## Na2LiRh3O6 (C2/m)
rSCAN results
remark: doubtful: it includes the strain energy of another functional's geometry
energy relative to the composition-weighted average of NaRhO2 and LiRhO2 in their R-3m forms: 13.65 meV atom⁻¹